crystal & space group & case & functional & remark & surface formation energy [J m-2] \\
\hline
WTa & Cmmm & (010) slab, 13.8 Å thick film & PBE & - & 2.74 \\
WC-type TaN & - & (11$\bar{2}$0) slab, 4.4 Å thick film & PBE & - & 3.15 \\
orthorhombic KCNS & - & (010) slab, 6.6 Å thick film & MACE-MPA-0 (machine-learned potential) & - & 0.18 \\
ZnMg$_3$O$_4$ & C2/m & (010) slab, 7.5 Å thick film & RPBE & doubtful: it includes the strain energy of another functional's geometry & 1.74 \\
zinc-blende MgSe & F$\bar{4}$3m & (110) slab, 6.3 Å thick film & PBE+D3(BJ) & doubtful: it includes the strain energy of another functional's geometry & 0.71 \\
SnPb$_2$Se$_2$Te & Imm2 & (010) slab, 6.2 Å thick film & PBE & doubtful: it includes the strain energy of another functional's geometry & 0.09 \\
GaInNAs & R3m & (11$\bar{2}$0) slab, 7.4 Å thick film & PBE & doubtful: the cell's symmetry or starting geometry may have kept it from a lower structure & -0.10 \\
Sc$_2$O$_3$ & C2/m & (100) slab, 11.3 Å thick film & rigid-ion Morse (force field) & - & 1.70 \\
Ni$_3$CoSi$_2$ & P2$_1$/m & (010) slab, 7.3 Å thick film & MACE-MPA-0 (machine-learned potential) & - & 2.15 \\
GaIn$_2$Sb$_2$As & Cm & (010) slab, 4.5 Å thick film & PBE+D3(BJ) & doubtful: it includes the strain energy of another functional's geometry & 0.52 \\
rock-salt SnSe & - & (001) slab, 12.1 Å thick film & PET-OMat-S (machine-learned potential) & - & 0.06 \\
GaAgSbCl & R3m & (11$\bar{2}$0) slab, 4.4 Å thick film & PBE & - & 0.18 \\
ZnMg$_4$O$_5$ & C2/m & (100) slab, 17.2 Å thick film & PBE+rVV10L+U & doubtful: it includes the strain energy of another functional's geometry & 3.26 \\
Ge$_3$STe$_2$ & Cm & (010) slab, 6.1 Å thick film & PBEsol & - & 0.43 \\
tetra-auricupride (CuAu) & - & (110) slab, 6.2 Å thick film & EAM (force field) & - & 1.41 \\
InGaAlAs3 & P3m1 & (11-20) surface, 8.3 Å film & LDA & doubtful: it includes the strain energy of another functional's geometry & 0.75 \\